Calculated properties

hydroxylated monoclinic ZrO₂(1̄11) with 4.5 bridging OH nm⁻², reaction Mo(CO)6 → MoC6O6* (in which its C bonds to the surface's O), lateral cell area 1.33 nm², under 10 Pa of gas by transition-state theory on ωB97M-V//r2SCAN+rVV10 (remark: r2SCAN+rVV10 missed its lab check on sticking probabilities; the product can fall back, so it assumes a further step that takes 1 s; with estimated vibrations) -> log10 of the net rate per site in s⁻¹, ignoring competing reactions (150 °C) -8.8, log10 of the net rate per site in s⁻¹, ignoring competing reactions (250 °C) -9.7, log10 of the net rate per site in s⁻¹, ignoring competing reactions (350 °C) -10.3, log10 of the net rate per site in s⁻¹, ignoring competing reactions (450 °C) -10.8
H/Si(001)-(2×1) (fully covered apart from the reacting sites), band of the umbrella of GeH3 bonded to Si (mixed with the umbrella of GeH3 bonded to Ge; one mode per cell) at the reacting site after the step Ge2H6(g) → GeH3* + GeH3* (at neighbouring atoms of two dimers in one row (bare Si and bare Ge)), cell covering 2.4 square nanometres by r2SCAN+rVV10 (remark: the product may have lower forms) -> share of the named motion in the band 56 %
the aqueous equilibrium [Hf(OH)4(H2O)2] + NO3⁻ + H⁺ ⇌ [Hf(NO3)(OH)3(H2O)3], ligand, in any protonation state: nitrate by ωB97M-V/SMD//B3LYP-D4 with 12 explicit outer waters (remark: not checked against measurements, and ωB97M-V/SMD's mean absolute error on binding constants is 1.8 log units) -> log10 of the equilibrium constant at 25 °C 4.6, standard Gibbs energy of reaction at 25 °C -26.3 kJ/mol
bare Ru(0001) surface, surface Ru atom (bonded to 9 Ru, and to N of the adsorbate; 0.1 Å above the adsorbate-free surface's top heavy atom) beside intact adsorbed NMe3, adsorbed at an areal density of 0.99/nm² by r2SCAN+rVV10 -> shortest bond length Ru-Ru 2.63 Å, longest bond length Ru-Ru 2.73 Å, bond length Ru-N (to the adsorbate) 2.29 Å
sulfur–hafnium neutral-atom pair in isolation, most stable electronic state found by scalar-relativistic r2SCAN -> highest occupied orbital energy (0.6 Å apart) -6.07 eV, highest occupied orbital energy (0.7 Å apart) -4.86 eV, highest occupied orbital energy (0.8 Å apart) -3.68 eV, highest occupied orbital energy (0.9 Å apart) -4.09 eV, highest occupied orbital energy (1 Å apart) -3.06 eV, highest occupied orbital energy (1.1 Å apart) -4.16 eV
Ti adatom on free-standing 1H-MoS₂ monolayer with a MoS_6 vacancy, one Mo removed with all six nearest S by HSE06+rVV10 on r2SCAN+rVV10 geometries (remark: the same calculation in r2SCAN+rVV10 missed its lab check; the empty opening is metastable) -> binding energy (at its deepest site, against the free atom, positive if bound) 6.16 eV, energy relative to an adatom on the pristine sheet (at its deepest site) -3.94 eV
Pd2Si (P-62m), free-standing 1.12 nm thick (10-10) film, 14 atomic layers, both faces Pd-terminated and cut 0.34 Å above the next Si layer by r2SCAN meta-GGA (remark: not checked against measurements) -> excess energy over the bulk crystal (0 K) 0.242 eV/atom, excess energy per nominal surface area (0 K) 1.54 J/m²
In-Ga-Zn oxide (amorphous, 1:1:2 metal atomic ratio), Zn atom (bonded to 5 O; 3.86 Å from the defect) at interstitial H (charge -1; as a hydroxyl; nearest metals Zn at 2.3 Å, Zn at 2.5 Å, Zn at 2.6 Å, In at 2.9 Å and Zn at 2.9 Å) by HSE06 on r2SCAN geometries (remark: such values missed their lab check; a learned potential made the glass; it may ionize in a larger cell; metals trap two of the electrons, and in HSE06 such forms are almost never as stable as charge +1; includes a lasting rearrangement of the glass) -> quadrupole coupling C_Q of ⁶⁷Zn 27.0 MHz